compound; space group; system; method; computed maximum bandgap in the neighbourhood of the Fermi energy [eV]; computed energy gap between occupied and unoccupied states [eV]
rhombohedral Sr3NiPtO6; No. 167; neutral fluorine at an interstitial site, simulation box of 44 atoms; PBEsol; 0.436; 0.000